Calculations on the (310) face of tetragonal CaLa2Bi2 (P4/mbm, No. 127) with r²SCAN yield a WF of 3.30 eV.

Calculations on the (131) face of monoclinic Ho6NiSe5 (C2/m, No. 12) (spin polarization neglected) with r²SCAN yield a WF of 3.02 eV.

Calculations on the (112) face of tetragonal Fe3Co4Ga (P4/mmm, No. 123) with r²SCAN yield a WF of 4.82 eV.

Calculations on the (001) face of monoclinic Th3Bi2N2 (C2/m, No. 12) with r²SCAN yield a WF of 3.87 eV.

With r²SCAN, we obtain for the (001) surface of NbAu (Cmme) a WF of 4.28 eV.

With r²SCAN, we obtain for the (111) face of A15 Mo3Ir a WF of 4.27 eV.

With r²SCAN, we obtain for the (210) face of orthorhombic ZrMnSi (Pnma, No. 62) a WF of 4.34 eV.

With r2SCAN+rVV10, we obtain for the (0001) face of trigonal NdOsBr (P-3m1, No. 164) a WF of 4.60 eV.

Calculations on the (001) surface of LaSnBi (P4/nmm) with r2SCAN+rVV10 yield a WF of 3.81 eV.

Calculations on the (010) face of orthorhombic ZrTi2Ni (Cmcm, No. 63) (spin polarization neglected) with r²SCAN yield a WF of 3.59 eV.

Calculations on the (210) face of cubic Laves phase ThMg2 with r²SCAN yield a WF of 3.42 eV.

Calculations on the (012) face of orthorhombic Li3MoO4 (Pmmn, No. 59) with r²SCAN yield a WF of 2.92 eV.

With r²SCAN, we obtain for the (111) face of monoclinic Y2GaSn (P2_1/m, No. 11) a WF of 3.81 eV.

Calculations on the (0001) face of hexagonal LuFe6Sn6 (P6/mmm, No. 191) with r²SCAN yield a WF of 4.75 eV.

With r²SCAN, we obtain for the (10-12) face of Zr2PbC MAX phase a WF of 3.30 eV.

Calculations on the (110) face of half-Heusler LiGaSi with r²SCAN yield a WF of 3.73 eV.

Calculations on the (10-11) surface of ThSc2 (R-3m) with r²SCAN yield a WF of 3.43 eV.

With GGA-PBEsol, we obtain for the (111) face of B2 TiBe a WF of 3.97 eV.

Calculations on the (211) face of tetragonal CoGa4Al (I4/mcm, No. 140) (spin polarization neglected) with GGA-PBEsol yield a WF of 4.31 eV.

With r²SCAN, we obtain for the (102) face of tetragonal ZrWN2 (P4/mmm, No. 123) a WF of 4.10 eV.

With r²SCAN, we obtain for the (201) surface of Rb2NaAu7 (Cmmm) a WF of 3.24 eV.

With r²SCAN, we obtain for the (010) face of orthorhombic Mn2Pt5Ga (Pbam, No. 55) a WF of 4.90 eV.

With r²SCAN, we obtain for the (21-30) face of TiMn2 Laves phase a WF of 3.84 eV.

With r2SCAN+rVV10, we obtain for the (111) face of Heusler Co2NbAl a WF of 4.61 eV.

With r²SCAN, we obtain for the (221) face of tetragonal TiZn2Sn (P4/mmm, No. 123) a WF of 4.20 eV.

Calculations on the (111) surface of MnFeCo2 (P4/mmm) with r²SCAN yield a WF of 4.72 eV.

Calculations on the (210) face of orthorhombic HfZrSb (Pnma, No. 62) with r²SCAN yield a WF of 3.98 eV.

Calculations on the (101) face of orthorhombic Ca2In (Pnma, No. 62) with r²SCAN yield a WF of 3.16 eV.

Calculations on the (10-12) face of hexagonal MnCuGa (P6_3/mmc, No. 194) with r²SCAN yield a WF of 4.43 eV.

With r²SCAN, we obtain for the (105) face of tetragonal TbRh2Ge2 (I4/mmm, No. 139) a WF of 4.00 eV.

With r²SCAN, we obtain for the (100) face of tetragonal FeBi2 (I4/mcm, No. 140) a WF of 4.25 eV.

Calculations on the (121) face of orthorhombic CaNbO3 (Pnma, No. 62) with GGA-PBEsol yield a WF of 2.91 eV.